DFT results

* tetragonal Sr₂HfNiO₆ (space group P4/mmm, #123): MS0 magnetic moment 0.00 μB per atom
* Ta2Cr2AlC3 (space group P63/mmc): GGA-PBEsol magnetic moment 0.19 μB per atom